## MoMnFeAl in P4mm
HSE results
calculated energy gap: 0.00 eV